DFT results

RbAgBaI4 (space group No. 11) by r2SCAN+rVV10 -> occupation n_5p per I atom 5.7, mean energy of the filled iodine 5p states measured from the valence band edge -1.70 eV
Sc4IrGa3 (space group No. 123) by r2SCAN -> occupation n_3d per Sc atom 1.9, Sc 3d-band center vs. E_F (occupied states) -2.30 eV, occupation n_5d per Ir atom 8.1, Ir 5d-band center vs. E_F (occupied states) -3.16 eV, occupation n_4s per Ga atom 1.2, Ga 4s-band center vs. E_F (occupied states) -6.77 eV
C3F4 (space group Pbcn) by r2SCAN+rVV10 -> occupation n_2p per C atom 2.1, mean energy of the filled carbon 2p states measured from the valence band edge -4.47 eV, occupation n_2p per F atom 5.3, mean energy of the filled fluorine 2p states measured from the valence band edge -5.07 eV
La5Rh2In2 (space group No. 64) by r2SCAN -> occupation n_5s per In atom 1.3, In 5s-band center vs. E_F (occupied states) -5.25 eV, occupation n_5p per In atom 2.0, In 5p-band center vs. E_F (occupied states) -1.20 eV